Q: What does r²SCAN-L give for PtPd2F9 [P321, No. 150]?
A: The electronic density of states near the Fermi level (within about 0.4 eV) is 0.473 states/eV per atom.

Task: estimate the DFT (r2SCAN) result for neutral antisite W on the Ta sublattice (site 3 of 3) in Mo6WTa5 [Immm, No. 71] (24 atoms per supercell).
Answer: electronic density of states near the Fermi level (within about 0.4 eV) 0.545 states/eV per atom

Task: estimate the r²SCAN+SOC result for Pd6Y2P3 [P31m, No. 157].
Answer: electronic density of states near the Fermi level (within about 0.4 eV) 0.415 states/eV per atom

Task: estimate the hybrid DFT (HSE06) result for a Hg dopant on a Zn site in AlZn2Sr4Si5 [P-6m2, No. 187] (1/6 substitution) (remark: doubtful: the cells may differ in a second way, such as a distortion that only some of them made, so their differences needn't come from the stated change).
Answer: electronic density of states near the Fermi level (within about 0.4 eV) 0.280 states/eV per atom

Q: What does vdW-DF2 give for NiAs-type PtSn [P63/mmc]?
A: The electronic density of states near the Fermi level (within about 0.4 eV) is 0.463 states/eV per atom.

Task: estimate the MS-PBEl result for AgTaS3 [Cmcm].
Answer: electronic density of states near the Fermi level (within about 0.4 eV) 0.050 states/eV per atom

Task: estimate the DFT (PBEsol) result for Ni2LaMgP2 [P-3m1, No. 164].
Answer: electronic density of states near the Fermi level (within about 0.4 eV) 0.452 states/eV per atom

Task: estimate the r²SCAN+rVV10 result for Al2NiTi [P3m1, No. 156].
Answer: electronic density of states near the Fermi level (within about 0.4 eV) 0.615 states/eV per atom

Q: What does HISS give for neutral antisite In on the Ti sublattice (site 4 of 4) in BiInTi6 [Amm2, No. 38] (32 atoms per supercell)?
A: The electronic density of states near the Fermi level (within about 0.4 eV) is 0.709 states/eV per atom.

Q: What does TM give for ordered Ta0.5Nb0.5C [P-1, No. 2]?
A: The electronic density of states near the Fermi level (within about 0.4 eV) is 0.338 states/eV per atom.

Q: What does r²SCAN+rVV10 give for Rh4YCaGe4 [Cmmm, No. 65]?
A: The electronic density of states near the Fermi level (within about 0.4 eV) is 0.407 states/eV per atom.

Q: What does hybrid DFT (HSE06) give for SmLaN2 [P4/mmm, No. 123] (remark: doubtful: the run may have ended in a false, metastable or unconverged electronic or spin state)?
A: The electronic density of states near the Fermi level (within about 0.4 eV) is 0.614 states/eV per atom, the spin polarization around the Fermi energy is 88.72 % and the largest local magnetic moment (spin contribution) is 5.237 Bohr magnetons.

Task: estimate the DFT (PBEsol) result for CuCo4Ta [F-43m, No. 216].
Answer: electronic density of states near the Fermi level (within about 0.4 eV) 1.245 states/eV per atom, spin polarization around the Fermi energy -44.05 % and largest local magnetic moment (spin contribution) 0.763 Bohr magnetons

Q: What does hybrid DFT (HSE06) give for Mg substituting for Ag (site 2 of 4) in Ag4Al7 [P1] (1 in 12)?
A: The electronic density of states near the Fermi level (within about 0.4 eV) is 0.263 states/eV per atom.

Q: What does DFT (r2SCAN) give for a Bi dopant on a Nb site in A15 SnNb3 (1/24 substitution)?
A: The electronic density of states near the Fermi level (within about 0.4 eV) is 0.817 states/eV per atom.

Q: What does DFT (PBEsol) give for a Hg dopant on a Ga site (5-fold site) in Ga3Pt4La2Si [C222, No. 21] (1/9 substitution)?
A: The electronic density of states near the Fermi level (within about 0.4 eV) is 0.504 states/eV per atom.

Task: estimate the DFT (r2SCAN) result for Ag3YCa5 [Amm2, No. 38].
Answer: electronic density of states near the Fermi level (within about 0.4 eV) 0.808 states/eV per atom and Ca2Ag–Y2Ag mixing energy (P-62m endmembers as reference) 40.25 meV per atom

Task: estimate the DFT (LDA) result for an In dopant on a Hf site in Hf2Ge [I4/mcm, No. 140] (1/16 substitution).
Answer: electronic density of states near the Fermi level (within about 0.4 eV) 0.523 states/eV per atom

Q: What does HSE12 give for Zn3CuAg2 [Cmmm, No. 65]?
A: The electronic density of states near the Fermi level (within about 0.4 eV) is 0.198 states/eV per atom.

Task: estimate the GFN1-xTB (tight binding) result for a Cl dopant on a S site (site 2 of 4) in Mo3ZrS8 [Imm2, No. 44] (1/16 substitution) (remark: doubtful: it relaxed to a cell whose proportions differ from the given one's by over 8%).
Answer: electronic density of states near the Fermi level (within about 0.4 eV) 0.306 states/eV per atom

Task: estimate the hybrid DFT (HSE06) result for Hf2TiVTa4Ge4 [Amm2].
Answer: electronic density of states near the Fermi level (within about 0.4 eV) 0.305 states/eV per atom and highest Γ-point phonon frequency of the simulation cell 278.3 1/cm

Task: estimate the rev-vdW-DF2 result for C2Sn5Pb [Pmm2, No. 25].
Answer: electronic density of states near the Fermi level (within about 0.4 eV) 0.375 states/eV per atom

Task: estimate the TM result for an O dopant on a P site (6-fold site) in Fe6MgP4 [P-6m2, No. 187] (1/12 substitution) (remark: doubtful: the cells may be in different spin or electronic states, so their differences needn't come from the stated change).
Answer: electronic density of states near the Fermi level (within about 0.4 eV) 0.746 states/eV per atom, net magnetic moment of the simulation cell (spin only) 21 Bohr magnetons and largest local magnetic moment (spin contribution) 2.317 Bohr magnetons

Task: estimate the r²SCAN+SOC result for HfTi2Ru4Al [Pmmm].
Answer: electronic density of states near the Fermi level (within about 0.4 eV) 0.370 states/eV per atom and Hf3Ru4Al–Ti3Ru4Al mixing energy (Pmmm endmembers as reference) 24.85 meV per atom